When B at the (10-13)[1-210] symmetric tilt grain boundary in hcp Ru (1.5 solute atoms per nm²) is calculated with DFT (PBEsol) (remark: the same calculation in r2SCAN missed its lab check), the E_seg at the most stable site (reference: most stable site in bulk Ru, negative = bound) is -2.07 eV.